AlMe2Cl adsorbed on θ-TaN(0001), with a full layer of NH in the places of the next N (molecular adsorption, coverage 1.12 nm⁻²) was studied in r2SCAN+rVV10 (remark: not checked against measurements; an idealized termination), where its adsorption energy relative to ½ [AlMe2Cl]2 equals -0.51 eV.
Within RPBE-D3(0) on r2SCAN+rVV10 geometries, NH$_{3}$/graphene (one molecule, free-standing sheet, one C6 ring missing, 6 rim C replaced by N) (remark: r2SCAN+rVV10 missed its lab check on the few such cases measured) is found to have a physical adsorption energy (negative = energetically favorable) of -0.370 eV.
The reaction GaH(g) → GaH* (adsorption of a growth species) on clean AlN(0001) 2x2, Al adatom model (1.00 nm² supercell) was studied in HSE06-D3(BJ)//r2SCAN+rVV10 (remark: not checked against measurements; includes a rearrangement of the surface), where its E$_{ad}$ (< 0 for a bound adsorbate) equals -3.19 eV.
the Cl adatom on Mo(110) (1.8 chlorine atoms per square nanometre, energetically most favourable site) was studied in rev-vdW-DF2 (remark: this method missed its lab check on pure metals), where its adsorption energy (Cl taken from gaseous HCl minus ½ H2, negative if exothermic) equals -2.14 eV.